DFT results

CoNiPS3 (Pmn21)
functional: r2SCAN+rVV10
largest atomic moment: 1.23 μB
magnetisation: 0.00 T
lead of parallel spins over the best other order: -37 meV per magnetic atom

MnNa6O4 (P63mc)
functional: DFT (r2SCAN)
largest atomic moment: 3.81 μB
magnetisation: 0.00 T
lead of parallel spins over the best other order: -1 meV per magnetic atom

Cs2F6MnPb (Fm-3m)
functional: r2SCAN+U
largest atomic moment: 4.26 μB
magnetisation: 0.00 T
lead of parallel spins over the best other order: -1 meV per magnetic atom

BiEu3O6 (R3)
functional: r2SCAN+rVV10
largest atomic moment: 5.99 μB
magnetisation: 0.00 T

SrCdFe2O5 (Cc)
functional: r2SCAN+U
largest atomic moment: 3.88 μB
magnetisation: 0.00 T
lead of parallel spins over the best other order: -226 meV per magnetic atom

LiNiFe2O4 (P1)
functional: r2SCAN+U
largest atomic moment: 3.93 μB
magnetisation: 1.09 T
lead of parallel spins over the best other order: -72 meV per magnetic atom

Co3Ga3H2Zr3 (P-62m)
functional: DFT (r2SCAN)
largest atomic moment: 1.01 μB
magnetisation: 0.07 T
size of the spin polarisation at Fermi level: 15 %
lead of parallel spins over the best other order: 9 meV per magnetic atom

CoLaSi (P4/nmm)
functional: DFT (r2SCAN)
remark: the magnetic order is undecided
largest atomic moment: 0.83 μB
magnetisation: 0.00 T
size of the spin polarisation at Fermi level: 0.0 %
lead of parallel spins over the best other order: -4 meV per magnetic atom